Formula  Space group  Functional  Result  experiment
defect chalcopyrite ZnGa2Se4  -  HSE06 hybrid DFT  calculated bandgap 2.46 eV  band gap 2.2 eV (defect chalcopyrite, 298 K, approximate)
Y5Pb3  P63/mcm  vdW-DF3-opt2  a 8.990 Å; lattice parameter c 6.585 Å  -